compound	case	theory	remark	Gibbs energy change at 25 °C on going from the structure at the foot of the ωB97M-V barrier to the one at its top [kJ/mol]
the aqueous cleavage of the In-As bond of In(OH)2(H2O)-AsH2 (a cluster model of InAs) by OH⁻	2 further explicit waters, etchant at 1 mol/L, hydrolysis	B3LYP-D4/C-PCM	this method missed its lab check; the metal has fewer neighbors than in many solids, so may react far more easily than its film; the metal may hold too few waters; ωB97M-V's barriers on metals are below measured ones	130.3
aqueous Sc(OH)F(H2O)-OSc(OH)2(H2O) + H2O2 reaction (Sc–O cleaved, etchant O–O bond preserved, Sc2O3 cluster model)	3 further explicit waters, etchant at 1 mol/L, a path on which the metal first binds the new group	B3LYP-D4/C-PCM	this method missed its lab check; the metal has fewer neighbors than in many solids, so may react far more easily than its film; the metal may hold too few waters; ωB97M-V's barriers on metals are below measured ones; forms with a further bridge, which can be much lower, were left out	42.6
aqueous-phase hydrolysis of the Mo-O linkage by water in the MoO2(OH)-OMoO2OH cluster representing MoO3	2 further explicit waters, in pure water, hydrolysis	B3LYP-D4/C-PCM	this method missed its lab check; the metal has fewer neighbors than in many solids, so may react far more easily than its film; the metal may hold too few waters; ωB97M-V's barriers on metals are below measured ones; forms with a further bridge, which can be much lower, were left out	39.3
hydrolysis of the Si–N bond in the silicon nitride cluster model SiF3-N(SiH3)2 by water in aqueous solution	1 further explicit water, in pure water, associative path	B3LYP-D4/C-PCM	this method missed its lab check; ωB97M-V's Si-N barriers are far below those from measured etch rates	63.1
Si-O acid hydrolysis of Si(OH)3-OH by H3O⁺(aq)	2 further explicit waters, etchant at 1 mol/L, associative path	B3LYP-D4/C-PCM	this method missed its lab check; probably too high, as the hydronium must stay beside the bond	64.3
cleavage of the Si–Ge bond by aqueous NH2O⁻ in the SiH2(OH)-GeH3 cluster model of SiGe	3 further explicit waters, etchant at 1 mol/L, associative path	B3LYP-D4/C-PCM	this method missed its lab check; ωB97M-V's barriers for Ge and SiGe are far above those from measured etch rates	43.6
breaking of the silicon-oxygen (Si-O) bond of Si(CH2OH)(OH)2-OSiH3, a cluster model of a low-k film or a silane monolayer, by HF plus H3O⁺ in water	3 further explicit waters, etchant at 1 mol/L, its parts already together, associative path	B3LYP-D4/C-PCM	this method missed its lab check	50.6
aqueous cleavage of the Ge-O bond of Ge(GeH3)3-OGeH3 (a cluster model of germanium's native oxide) by HF with H3O⁺	3 further explicit waters, etchant at 1 mol/L, its parts already together, associative path	B3LYP-D4/C-PCM	this method missed its lab check	15.6
H2O2/F⁻ oxidation of the Si-Si bond in the silicon cluster model Si(SiH3)3-SiH3, in water	3 further explicit waters, etchant at 1 mol/L, its parts already together, multistep oxidation	B3LYP-D4/C-PCM	this method missed its lab check	103.4
the aqueous cleavage of the Ga-N bond of GaCl2(H2O)-NHGa(OH)2(H2O) (a cluster model of GaN) by OH⁻	3 further explicit waters, etchant at 1 mol/L, hydrolysis	B3LYP-D4/C-PCM	this method missed its lab check; the metal has fewer neighbors than in many solids, so may react far more easily than its film; the metal may hold too few waters; ωB97M-V's barriers on metals are below measured ones; forms with a further bridge, which can be much lower, were left out	64.2
wet-etch step cleaving the Ge-H bond of GeH2(GeH3)-H (Ge cluster model) with OH⁻ and N(CH3)4⁺ in water	3 further explicit waters, etchant at 1 mol/L, its parts already together, direct path with no adduct	B3LYP-D4/C-PCM	this method missed its lab check; rough, as its top isn't a saddle; ωB97M-V's barriers for Ge and SiGe are far above those from measured etch rates	130.1
cleavage of the Sc-O bond in Sc(OH)2(H2O)-OSi(OH)3 (a model cluster for Sc silicate) by aqueous HCl	3 further explicit waters, etchant at 1 mol/L, its parts already together, a path on which the metal first binds the new group	B3LYP-D4/C-PCM	this method missed its lab check; the metal has fewer neighbors than in many solids, so may react far more easily than its film; the metal may hold too few waters; ωB97M-V's barriers on metals are below measured ones; forms with a further bridge, which can be much lower, were left out	55.3
rupture of the silicon–oxygen bond of the low-k organosilicate model compound Si(CH3)2(OH)-OSiH3 by the combined action of H3PO4 and H3O⁺ in an aqueous medium	3 further explicit waters, etchant at 1 mol/L, its parts already together, direct path with no adduct	B3LYP-D4/C-PCM	this method missed its lab check	88.1
the aqueous oxidation of the Si-H bond of Si(SiH3)(OH)2-H (a cluster model of silicon) by H2SO5	3 further explicit waters, etchant at 1 mol/L, its parts already together, multistep oxidation	B3LYP-D4/C-PCM	this method missed its lab check	72.9
Si-C bond-breaking step in wet etching of low-k SiCOH (modeled by the Si(OSiH3)2(OH)-CH3 cluster) by H3PO4 in water	3 further explicit waters, etchant at 1 mol/L, direct path with no adduct	B3LYP-D4/C-PCM	this method missed its lab check	202.5
cleavage of the In–O bond by aqueous OH⁻ in the InCl2(H2O)-OIn(OH)2(H2O) cluster model of In2O3	3 further explicit waters, etchant at 1 mol/L, hydrolysis	B3LYP-D4/C-PCM	this method missed its lab check; the metal has fewer neighbors than in many solids, so may react far more easily than its film; the metal may hold too few waters; ωB97M-V's barriers on metals are below measured ones; forms with a further bridge, which can be much lower, were left out	26.7